First-principles data

Ag (space group Fm$\bar{3}$m), free-standing (100) slab, 3.08 nm thick,, 15 atomic layers; PBEsol on rescaled r2SCAN geometries (remark: not checked against measurements); excess energy over the bulk crystal (0 K): 0.075 eV/atom; excess energy per nominal surface area (0 K): 1.10 J/m²